| Crystal | Space group | Case | Functional | Remark | Result |
|---|---|---|---|---|---|
| clean W(110) surface versus an a-SiO2 surface with 4.1 OH groups per nm² | - | initial uptake of tetraisopropoxohafnium after the inhibitor acetylacetone (enol) (100 Pa; a layer with a one-molecule gap in each cell wherever it stays), precursor at 10 Pa | transition-state theory on optB88-vdW//r2SCAN+rVV10 (no better than guessing on published processes) | r2SCAN+rVV10 missed its lab check on sticking probabilities; first steps on ideal surfaces, not a film's selectivity; one patch of a glass that a learned potential made; the limits are for a further step that takes 1 s or no time; the slab has a lower form; this approach missed its lab check on selectivity; uptake on W(110) is rough | lower estimate of log10 of the relative uptake rate, W(110) vs. SiO2, at T = 150 °C -5.0; lower estimate of log10 of the relative uptake rate, W(110) vs. SiO2, at T = 250 °C -8.4; lower estimate of log10 of the relative uptake rate, W(110) vs. SiO2, at T = 350 °C -10.7; upper limit of log10(R_W(110)/R_SiO2) for uptake at 150 °C 0.0; upper limit of log10(R_W(110)/R_SiO2) for uptake at 250 °C 0.0; upper limit of log10(R_W(110)/R_SiO2) for uptake at 350 °C -0.1 |
| Pd2Al3 | P-3m1 | Al vacancy, the 2d Al site | PBEsol + dilute-defect thermodynamics | not checked against measurements | E_f,eff (low T, stoichiometric composition) 2.32 eV |
| bare (0001) β-Si3N4 | - | surface Si atom (bonded to 3 N, and to Cl of the adsorbate; 0.3 Å below the adsorbate-free surface's top heavy atom) beside reacted SiH2Cl2 (split into ClH2Si (on N and Si) and Cl (on Si)), coverage 0.67 per nm² | PBEsol ΔSCF on r2SCAN+rVV10 geometries | its lab check passed, but had no case like this; the surface is metastable, as it has a lower form; other products may be lower | Si 2p3/2 binding energy (referenced to the vacuum level of the adsorbate-free surface, calibrated to one measured line) 107.21 eV; Si 2p3/2 BE shift from the substrate signal 0.48 eV |
| organosilicate glass (SiCOH) with two methyl groups to three Si (modelled as Si27C18O45H54) | - | reaction Si-O + H2O → Si-OH + H-O of one molecule with one Si-O bond, at one 1.61 Å bond picked for a low transition state, with the attacked Si bonded to 4 O, and the leaving O to 2 Si at an angle of 133° to the bond | transition-state theory on r2SCAN+rVV10 | not checked against measurements; the glass is a bond-switching model; no tunnelling or back reaction | log₁₀(k0/s⁻¹) at 900 °C, with the zero-point term absorbed into the prefactor k0 12.1 |
| gaseous PCl(NCO) | - | name: chloro(isocyanato)phosphorus | ωB97M-V//ωB97X-D3(BJ) | not checked against measurements | AIE 8.08 eV |
| P21/c-phase ZrO2 with 6.25% of cation sites Y, 3.12% of cation sites Si and 1.56% of O sites vacant to compensate charge | - | stress-free, one quasi-random Zr29Y2SiO63 cell | r2SCAN+rVV10 | - | mass per unit volume 5.648 g/cm3; effective polar phonon frequency 345 cm^-1 |
| monoclinic ZrO2 | P21/c | Si_{Zr}, net spin 1 μB at charge +1 and 0 μB at charge 0, in a metastable form at charge +1 | r2SCAN | such energies were too low in their lab check | vertical emission energy for radiative electron capture at charge state +1 2.82 eV |
| Si | - | (Zn_{Si}–Cu_{i}) defect complex, charge +1, spin 1, about C3v symmetry, nucleus: Si with 4 Si at 2.35 Å, 3.83 Å from the atom with the most spin, mean of 3 alike | PBEsol on HSE06 geometries | the ground state is unsure; probably depends on the cell's size | spin density integrated over the atom's Voronoi cell 0.026 electrons |
| Au | Fm-3m | jump of one solute Zr atom into a neighboring Au vacancy, 2.92 Å jump with fractional vector 0, 0.5, 0.5 | RPBE + a wind-force scattering model | the same calculation in r2SCAN missed its lab check; may depend on the cell's size | K (= Z*w·ρ, j ∥ jump direction, negative along the electron flow) -362 μΩ-cm |
| O vacancy near the Al2O3/As-terminated In0.5Ga0.5As(001) interface | - | 5.2 Å into the amorphous Al2O3 from interface 1, the upper As-terminated (001) face of In0.5Ga0.5As against Al2O3, at a site bonded to 3 Al | HSE06 | one site in one model; the glass itself may hold the carrier; this method missed its lab check | trap energy ET − EV for the +1/0 transition, with respect to the In0.5Ga0.5As valence band 0.45 eV; (+1/0) charge transition level below the CBM of In0.5Ga0.5As 0.07 eV; E(+1/0) − EV, with EV of amorphous Al2O3 4.31 eV; trap level (+1/0) below EC of a-Al2O3 1.13 eV |
| GaP | F-43m | indium on a gallium site at an antiphase domain boundary lying on (110), after sliding sideways from the ideal structure, charge 0 | PBEsol on rescaled r2SCAN geometries (VASP) | not checked against measurements; the reference site may not be converged | E_seg at the site nearest the fault plane, negative for binding 0.013 eV; segregation energy at the lowest-energy site near the fault (negative = bound) -0.075 eV |
| non-crystalline RuO2 skin on Ru(0001) carrying 3.8 OH groups per nm² (native oxide of ruthenium, modelled) | - | reaction HfCl4 → HfCl3* + Cl* at a full inhibitor layer of bis(dimethylamino)dimethylsilane (bound by SiMe2(NMe2)2 + H* → SiC4H12N* + C2H7N; 1.9 per nm²), less one molecule per cell,, 1.57 nm² cell | r2SCAN+rVV10 | not checked against measurements; one patch of a glass that a learned potential made | ΔE‡ relative to the separated reactants -2.08 eV; activation energy from the adsorbed state 0.01 eV; ΔE‡ shift of the TS level by the inhibitor (inhibited − uninhibited, best site on each) 0.12 eV; ΔEr for forming the adsorbed products from the non-interacting reactants -3.04 eV |
| rutile TiO2 codoped with 1 Al_Ti and 1 F_O per 8 f.u. | - | lowest arrangement found, stress-free, space group Cm | HSE06 on r2SCAN+rVV10 geometries | not checked against measurements | calculated VBM–CBM gap 3.65 eV |
| AlH3* on γ-TiAl(110) with Al termination | - | - | rev-vdW-DF2 | this method missed its lab check | chemisorption or physisorption energy (negative if bound) -2.02 eV; ΔE_form with Al(s) and H2(g) as reference states -0.64 eV |
| amorphous InGaZnO4 cooled from the melt at 270 K/ps | - | H atom (neighbours In at 1.76 Å (which has 4 O), Zn at 2.10 Å (4 O); nearest O at 2.50 and 2.60 Å) at interstitial H (charge -1; as H on metal; nearest metals In at 1.8 Å, Zn at 2.1 Å, In at 2.8 Å, Ga at 3.1 Å and Zn at 3.3 Å) | HSE06 on r2SCAN geometries | such values missed their lab check, which had only other elements; a learned potential made the glass; usually not the lowest form at this charge; includes a lasting rearrangement of the glass | ²H C_Q 0.065 MHz; electric field gradient asymmetry parameter 0.08 |
| Ru | P63/mmc | dissolved W | r2SCAN | this method missed its lab check on differences between solutes | equilibrium vacancy-mechanism diffusion activation energy Q, measured from its lowest-energy site 5.15 eV |
| GaN | - | (Li_{Ga}–Li_{i}) defect complex, charge -1, Cs symmetry, local vibrational mode: the 5th highest of 9 found about its light atoms, in a phonon gap | r2SCAN | its lab check passed, but had no case like this; further local modes may be missing | harmonic vibrational frequency 472 cm^-1; harmonic wavenumber (⁶Li in place of ⁷Li at both of the defect's Li) 481 cm-1 |
| F⁻ formation from gas-phase SnH2F⁻ by neutral loss of SnH2 | - | - | ωB97M-V//ωB97X-D3(BJ) | not checked against measurements | dissociation energy D_0 2.88 eV |
| Ta at the coincidence interface of Ru(0001) with N-terminated TiN(111) | - | one solute atom per 1.01 nm², matched at 16:13 surface cells, rotated by 13.9°, TiN strained by 0.3% and 0.3% | r2SCAN | this method missed its lab check; an idealized interface, with no sites tried inside the TiN | Rice-Wang change in work of separation per solute atom, solute on the Ru fracture surface (negative if embrittling) 1.30 eV; change in work of separation per unit area (solute on the Ru fracture surface) 0.21 J m⁻² |
| Nb in place of one Ni atom 0.7 Å below the Si-terminated NiSi2(111) surface | - | - | RPBE on rescaled rev-vdW-DF2 geometries | the same calculation in rev-vdW-DF2 missed its lab check on pure metals | substitution energy of Nb for Ni relative to solid Nb and ferromagnetic bulk Ni 1.43 eV |
| GeO2/Ge(001) interface with a nearby oxygen vacancy | - | 1.9 Å into the amorphous GeO2 from interface 1, total charge 0, reaction: Ge-Ge + H2 → Ge-H + H-Ge | r2SCAN | one path at one site in one model; not checked against measurements | ETS − EIS 2.22 eV; reverse activation energy 1.74 eV; reaction energy 0.49 eV |
| Cl substituting for Al at the metastable form of the coincidence interface of IrAl(110) with O-terminated α-quartz SiO2(0001) | - | one solute atom per 1.27 nm², matched at 10:6 surface cells, rotated by 0°, SiO2 strained by 1.4% and -0.6% | r2SCAN | not checked against measurements; an idealized interface, with no sites tried inside the SiO2; the partner has distorted; the clean interface may be only metastable; the host has moments that may be an artifact; a lower, rearranged form isn't counted; the conductor would break within itself first; the fracture surfaces are metastable; the bare oxygen-rich face may have a lower form | free surface segregation energy, bulk IrAl substitutional site → IrAl fracture surface (negative when surface-bound) -8.63 eV |
| surface reaction CH3OH* + F* ⟶ CH3O* + HF* on the Ir(211) slab | - | - | harmonic transition-state theory on rev-vdW-DF2 | this method missed its lab check on barriers; the saddle is mainly another motion than the bond's breaking | base-10 logarithm of the per-site forward rate constant in s⁻¹ at 200 °C and unit coverages 9.4; base-10 logarithm of the per-site forward rate constant in s⁻¹ at 300 °C and unit coverages 9.7; base-10 logarithm of the per-site forward rate constant in s⁻¹ at 400 °C and unit coverages 10.0; log10(k_rev/s⁻¹) at 300 °C, per site at unit coverages 9.3 |
| a-SiO2 surface, OH coverage 4.1 nm⁻² | - | reaction O-H* + Hf(NEtMe)4 → O-Hf(NEtMe)3* + HNEtMe (first ligand exchange), 1.45 nm² cell | transition-state theory on rev-vdW-DF2//r2SCAN+rVV10 | r2SCAN+rVV10 missed its lab check on barriers; a barrierless path may exist; a lower path may exist; one patch of a glass that a learned potential made | lg(k/s⁻¹), adsorbed state → TS, at 100 °C 11.8; lg(k/s⁻¹), adsorbed state → TS, at 200 °C 12.0; lg(k/s⁻¹), adsorbed state → TS, at 300 °C 12.1; lg(k/s⁻¹), adsorbed state → TS, at 400 °C 12.2 |